Simulation summary

At the optB88-vdW level, Zr substituting for Y (ZrY) (10-fold site) in Y3Pd2 (No. 148) (substitution level 1/18) shows a density of states within about 0.4 eV of the Fermi level of 1.037 states/eV per atom.
According to SCAN+rVV10, Ca2Pd4ZnSb3 (No. 115) has a density of states within about 0.4 eV of the Fermi level of 0.408 states/eV per atom.